{"formula": "Bi4MgS7", "sg": "P-3m1", "xc": "HSE06", "calculated min. direct gap [eV]": 1.39}
{"formula": "BaGe2O5", "sg": "Cmce", "xc": "HSE06", "calculated min. direct gap [eV]": 3.96, "calculated density [g/cm³]": 6.12, "formation energy ΔE_cp relative to the most competing phases [meV per atom]": 59}
{"formula": "Cs2ScReB2O9", "sg": "C2221", "xc": "r2SCAN", "calculated min. direct gap [eV]": 2.15}
{"formula": "Rb2CuZnSiAs3", "sg": "Pm", "xc": "HSE06", "calculated min. direct gap [eV]": 0.98, "calculated electronic band gap E_g with SOC included [eV]": 0.94}
{"formula": "TiPtSi", "sg": "F-43m", "xc": "HSE06", "calculated min. direct gap [eV]": 2.65}
{"formula": "Na5(IO3)4F·2H2O", "sg": "I4", "xc": "HSE06", "calculated min. direct gap [eV]": 4.81}
{"formula": "orthorhombic Sr2ScGaO5", "xc": "HSE06", "calculated min. direct gap [eV]": 4.50, "calculated electronic band gap E_g with SOC included [eV]": 4.50}
{"formula": "HF", "sg": "Cmc21", "xc": "HSE06", "calculated min. direct gap [eV]": 10.65}
{"formula": "TaIrSi", "sg": "F-43m", "xc": "HSE06", "calculated min. direct gap [eV]": 2.24}
{"formula": "CuAuO3", "sg": "Cc", "xc": "HSE06", "calculated min. direct gap [eV]": 1.96}
{"formula": "SrCd(CN2)2", "sg": "R-3m", "xc": "HSE06", "calculated min. direct gap [eV]": 4.12, "calculated density [g/cm³]": 3.83, "formation energy ΔE_cp relative to the most competing phases [meV per atom]": 80}
{"formula": "Si3H4", "sg": "P3", "xc": "HSE06", "calculated min. direct gap [eV]": 2.87}
{"formula": "KNaSb2Se4", "sg": "P1", "xc": "HSE06", "calculated min. direct gap [eV]": 1.77, "calculated electronic band gap E_g with SOC included [eV]": 1.63}
{"formula": "GeRe2O6", "sg": "P42/mnm", "xc": "HSE06", "calculated min. direct gap [eV]": 2.39}
{"formula": "CuMnO3", "sg": "P-1", "xc": "r2SCAN+U", "calculated min. direct gap [eV]": 1.02}
{"formula": "AlVO4", "sg": "Imma", "xc": "HSE06", "calculated min. direct gap [eV]": 2.65}
{"formula": "MgSb2I2", "sg": "R-3m", "xc": "HSE06+D3", "calculated min. direct gap [eV]": 1.94, "calculated density [g/cm³]": 5.31, "formation energy ΔE_cp relative to the most competing phases [meV per atom]": 77}
{"formula": "Zn2GeP2Te", "sg": "I-4m2", "xc": "HSE06", "calculated min. direct gap [eV]": 0.73}
{"formula": "SnMo2O8", "sg": "C2/m", "xc": "HSE06", "calculated min. direct gap [eV]": 4.09}
{"formula": "CsCuS2", "sg": "Cmcm", "xc": "HSE06", "calculated min. direct gap [eV]": 2.09}
{"formula": "TeS2", "sg": "P-3m1", "xc": "HSE06+D3", "calculated min. direct gap [eV]": 0.67, "calculated electronic band gap E_g with SOC included [eV]": 0.38, "calculated density [g/cm³]": 4.64, "formation energy ΔE_cp relative to the most competing phases [meV per atom]": 132}
{"formula": "In2Ga2SiTe4", "sg": "C2", "xc": "HSE06", "calculated min. direct gap [eV]": 1.71}
{"formula": "Be2Si2C3", "sg": "P42/nmc", "xc": "HSE06", "calculated min. direct gap [eV]": 1.75}
{"formula": "MgSe2O5", "sg": "Pbcn", "xc": "HSE06", "calculated min. direct gap [eV]": 4.38, "calculated electronic band gap E_g with SOC included [eV]": 4.37}
{"formula": "HgZnSi2As3P", "sg": "Pc", "xc": "r2SCANh", "calculated min. direct gap [eV]": 1.82, "calculated electronic band gap E_g with SOC included [eV]": 1.73, "calculated density [g/cm³]": 5.48, "formation energy ΔE_cp relative to the most competing phases [meV per atom]": 28}
{"formula": "Ba2Hf2Ge3O12", "sg": "I41/acd", "xc": "HSE06", "calculated min. direct gap [eV]": 4.70, "calculated electronic band gap E_g with SOC included [eV]": 4.70}
{"formula": "Y4CoSc3W4O24", "sg": "P1", "xc": "HSE06", "calculated min. direct gap [eV]": 3.51, "calculated electronic band gap E_g with SOC included [eV]": 3.50}
{"formula": "CaO", "xc": "PBE0", "calculated min. direct gap [eV]": 6.48, "calculated density [g/cm³]": 3.37, "formation energy ΔE_cp relative to the most competing phases [meV per atom]": -927, "measured": "smallest direct gap 6.88 eV (NaCl type, single crystal, 2 K, direct gap at X point), density 3.4 g/cm³ (lime, cubic)"}
{"formula": "LuBO3", "sg": "P-62c", "xc": "PBE0", "calculated min. direct gap [eV]": 6.53, "calculated density [g/cm³]": 6.27, "formation energy ΔE_cp relative to the most competing phases [meV per atom]": 71, "measured": "LuBO3 (phase not stated): density 6.9 g/cm³"}
{"formula": "Mg10Cr3S13", "sg": "R3", "xc": "HSE06", "calculated min. direct gap [eV]": 1.84}
{"formula": "SrIn2AsP", "sg": "P63mc", "xc": "HSE06", "calculated min. direct gap [eV]": 0.65}
{"formula": "BeB2CN4", "sg": "P-6", "xc": "HSE06", "calculated min. direct gap [eV]": 3.42, "calculated density [g/cm³]": 1.82, "formation energy ΔE_cp relative to the most competing phases [meV per atom]": -15}